Randomly placed Ru atoms on Ni sites in NiSi (Pnma) (6.2 per 100 lattice sites, or 12% of the Ni sites, atoms at rest, averaged over directions) was studied in PBEsol + Kubo-Greenwood (remark: a cell changed shape, which a film might not allow), where its ρ0 equals 84.2 μΩ-cm and its residual resistivity per unit defect concentration equals 13 μΩ cm per % of sites. Randomly distributed Ge_Al substitutional defects in intermetallic RuAl (Pm3̄m) (Al-site fraction 24%, overall site fraction 11.8/100, no phonons, direction-averaged) was studied in r2SCAN + Kubo-Greenwood on PBEsol geometries, where its ρ0 equals 4.4 μΩ-cm and its residual resistivity per unit defect concentration equals 0.37 μΩ cm per % of sites. Within PBEsol + Kubo-Greenwood, randomly distributed Zn_W substitutional defects in W (Im3̄m) (N_defects/N_sites = 12.0/100, static ions, directional average) (remark: spin-orbit coupling, which is left out, would probably raise it) is found to have a ρ0 of 83.1 μΩ-cm and a residual resistivity per unit defect concentration of 6.9 μΩ cm per % of sites. Randomly distributed Ni_Ta substitutional defects in Ta (Im3̄m) (N_defects/N_sites = 3.0/100, static ions, directional average) was studied in LDA + Kubo-Greenwood on PBEsol geometries, where its ρ0 equals 11.5 μΩ-cm and its residual resistivity per unit defect concentration equals 3.8 μΩ cm per % of sites. Randomly distributed Al vacancies in intermetallic Al₃Y (P6₃/mmc) (Al-site fraction 8%, overall site fraction 6.2/100, no phonons, direction-averaged) was studied in PBEsol + Kubo-Greenwood, where its ρ0 equals 89.3 μΩ-cm and its residual resistivity per unit defect concentration equals 14 μΩ cm per % of sites.